First-principles data

r2SCAN run on rock-salt MgO, B–vacancy complex (B_Mg–V_O), charge +2, Cs symmetry, local vibrational mode: the highest of 4 finished: fraction of the mode's kinetic energy localized on the defect's B atom = 0.74, fractional contribution to the kinetic energy of the mode from one oxygen atom located 1.40 Å from the defect boron = 0.15, fraction of the mode's kinetic energy on an O atom 1.41 Å from the defect's B (larger fraction of 2 such atoms) = 0.04, mode kinetic energy fraction on O at 1.41 Å from the defect B atom (lower value of 2 such neighbors) = 0.04, tilt of the defect B atom's oscillation direction away from ⟨111⟩ = 21 deg